Simulation summary

With r²SCAN-D4//ωB97X-D3(BJ), we obtain for gas-phase negative ion formation via e⁻ + IrFCl → IrF⁻ + Cl (remark: not checked against measurements) a minimum energy thermochemically required for the reaction at 0 K of 2.49 eV.
With B2GP-PLYP-D3(BJ)//ωB97X-D3(BJ), we obtain for the SiO + Cl⁻ channel of DEA to gaseous SiOCl (remark: not checked against measurements) a minimum energy thermochemically required for the reaction at 0 K of -1.68 eV.
With B2GP-PLYP-D3(BJ)//ωB97X-D3(BJ), we obtain for the gas-phase dissociative ionization e⁻ + ZnEt(NHtBu) → Zn(NHtBu) + C2H5⁺ + 2 e⁻ (remark: not checked against measurements) a minimum energy thermochemically required for the reaction at 0 K of 11.02 eV.
Calculations on the gas-phase dissociative electron attachment e⁻ + LaCp2 → LaCp + Cp⁻ with r²SCAN-D4//ωB97X-D3(BJ) (remark: not checked against measurements; a ground state's spin is unsure) yield a minimum energy thermochemically required for the reaction at 0 K of 2.38 eV.